| Compound | System | Theory | Remark | Solute binding energy relative to a substitutional site in bulk RuAl, negative if bound [eV] |
|---|---|---|---|---|
| substitutional Ni on the Ru site at the Σ3 (111)[1$\bar{1}$0] symmetric tilt grain boundary of CsCl-type RuAl | substituting for Ru 2.6 Å from the boundary plane, one solute atom per 0.62 nm² | r2SCAN meta-GGA | not checked against measurements | 0.20 |